Calculated properties

Calculations on tetragonal Fe$_{2}$CoPt$_{3}$ (P4/mmm, #123) with AM05 (remark: doubtful: it includes the strain energy of another functional's geometry) yield a formation energy of -0.14 eV per atom. Calculations on a neutral Mo vacancy (8-fold site) in tetragonal Mo$_{5}$Cr$_{4}$ (I4/mmm, #139) (27-atom cell) with LDA yield a density of states within about 0.4 eV of the Fermi level of 0.865 states/eV per atom.